First-principles data

DFT-PBEsol run on tetragonal MnRbSb in P4/nmm, keeping the CsMnSb lattice finished: total magnetic moment per atom = 0.00 μ_B/atom
AM05 run on hexagonal C2NbV in P-6m2 finished: total magnetic moment per atom = 0.12 μ_B/atom